Computed values

formula & symmetry & case & method & DOS within ~0.4 eV of EF [states/eV per atom] \\
\hline
Y2Co4Si3P & P4mm & neutral Y monovacancy (next to 8 Co, 4 P and 4 Si), simulation box of 40 atoms & r2SCAN & 0.539 \\
MgPd4In3 & I4/mmm & neutral Pd-on-In antisite defect (8-fold site), simulation box of 32 atoms & MS-B86bl & 0.371 \\
SrMg2AuGa & I4mm & neutral Ga monovacancy, simulation box of 25 atoms & PBEsol & 0.542 \\
MgHfPtZn & F-43m & neutral N interstitial defect, simulation box of 32 atoms & LDA & 0.360 \\
TiNb14Al & P4/mmm & neutral Nb monovacancy (site 4 of 5), simulation box of 32 atoms & HSE06 & 0.858 \\
SrAg2Al5 & Immm & Cu dopant on an Ag site, 1 out of 8 & HSE06 & 0.251 \\
Ca2Pt3PdZn4 & C222 & Al dopant on a Zn site (site 2 of 3), 1 out of 12 & HSE06 & 0.258 \\
Zn3GaO4 & I-42m & neutral O monovacancy, simulation box of 32 atoms & HSE06 & 0.070 \\